Compound, Space group, Case, Theory, Remark, Result
4H-SiC, -, "nitrogen in an interstitial position adjacent to nitrogen on the carbon site, at the k site of the C sublattice, magnetization 1 μB (charge state +1) and 0 μB (charge state 0), metastable geometry in charge state 0", r²SCAN + one-dimensional multiphonon theory with HSE06 coupling, "it has rearranged away from the named sites; the carrier changes its orbital on the way; from an extrapolated curve; such values missed their lab check badly, and real capture can be far faster", direct MPE hole capture cross section at 300 K (initial charge 0) 4.5e-15 cm²
migration of Cl atoms through the bulk iridium lattice, -, -, rev-vdW-DF2, the same calculation in r2SCAN missed its lab check, "relative stability of substitutional Cl (energy above the lowest-energy Cl state there) 0.00 eV; relative energy of the substitutional Cl–vacancy pair on Ir sites, referenced to the most stable Cl state there 0.11 eV"
the reactant complex of the gas-phase protolysis TiHF3 + H2 → TiH2F2 + HF, -, singlet, r²SCAN-D4//ωB97X-D3(BJ), not checked against measurements, enthalpy relative to the separated reactants at 298 K 1.9 kJ/mol
Ru, No. 194, "random distribution of Co on the Ru sublattice, 3.1 for every 100 sites of the host lattice, starting from ferromagnetic order", DFT (PBEsol), -, typical spacing from one cobalt atom to the closest other cobalt atom 3.69 Å; typical shortest Co–Ru distance for each Co atom 2.58 Å; typical spacing from one ruthenium atom to the closest other ruthenium atom 2.61 Å
monoclinic HfO2, P21/c, "Lu on Hf's site next to Lu on Hf's site, charge -1, spin 1/2, about C1 symmetry, nucleus: Hf with 7 O at 2.05 to 2.21 Å, 2.1 Å from the atom with the most spin", hybrid DFT (HSE06), this charge is never the stable one; the isotropic part lacks core polarization, ¹⁷⁷Hf isotropic hyperfine parameter a_iso -21.2 MHz; dipolar ¹⁷⁷Hf hyperfine coupling constant T (A∥ = a_iso + 2T) -0.81 MHz
amorphous In-Ga-O with In:Ga = 1:1, -, "In atom (bonded to 6 O; to 5 O without the defect; 2.53 Å from the defect) at interstitial H (charge -1; as a hydroxyl; nearest metals In at 2.5 Å, In at 2.5 Å, In at 2.6 Å, In at 2.8 Å and Ga at 3.0 Å)", DFT (r2SCAN), "not checked against measurements; a learned potential made the glass; metals trap two of the electrons, and in HSE06 such forms are almost never as stable as charge +1; includes a lasting rearrangement of the glass; without the cell's charged background, about 0.2 eV higher per unit of positive charge; with the core hole its sign may differ", "initial-state In 1s binding energy relative to the average for indium in the defect-free film 0.10 eV; initial-state contribution to the In 1s binding energy shift, referenced to the same atom with no defect present 0.21 eV"
α-Al2O3, No. 167, "oxygen self-interstitial adjacent to hafnium on the aluminum site, charge state +1", DFT (r2SCAN), -, Bader charge of one O atom 3.3 Å from the defect center -1.67 e; Bader charge of one O atom 3.4 Å from the defect center -1.67 e; Bader charge of one Al atom 3.7 Å from the defect center 2.51 e; Bader charge of one O atom 3.7 Å from the defect center -1.67 e; Bader charge of one O atom 3.8 Å from the defect center -1.67 e
monoclinic ZrO2, No. 14, "nitrogen on the oxygen site adjacent to magnesium on the zirconium site, charge 0, spin 1/2, on the O site with 3 Zr at a mean 2.09 Å, about C1 symmetry, nucleus: Zr with 6 O at 2.05 to 2.31 Å and 1 N at 2.26 Å, 2.26 Å from the atom with the most spin", hybrid DFT (HSE06), the isotropic part is numerically unsure by about 3 MHz; the isotropic part lacks core polarization, smallest-magnitude principal value of the ⁹¹Zr hyperfine tensor 13.6 MHz; ⁹¹Zr hyperfine interaction tensor eigenvalue of second-largest magnitude 14.4 MHz; largest-magnitude principal value of the ⁹¹Zr hyperfine tensor 16.0 MHz